With a collision-limit estimate on ωB97M(2)//PBE0-D3(BJ) with Lindemann falloff, we obtain for the gas-phase reaction Al(CH3CH(CH2)CH3)2(Me-amd) → Al(CH3CH(CH2)CH3)2 + Me-amd (Me-amd: N,N'-dimethylacetamidinate) (remark: not checked against measurements) a log10 of an upper bound on the rate constant in s⁻¹ (300 °C, in 100 Pa of N2) of -25.9.

Calculations on the gas-phase reaction Al(Me-amd)Cl2 → Al(CH3NC(CH3)NCH2)Cl2 + H (Me-amd: N,N'-dimethylacetamidinate) with a collision-limit estimate on r²SCAN-D4//PBE0-D3(BJ) with Lindemann falloff (remark: not checked against measurements) yield a log10 of an upper bound on the rate constant in s⁻¹ (300 °C, in 100 Pa of N2) of -15.2.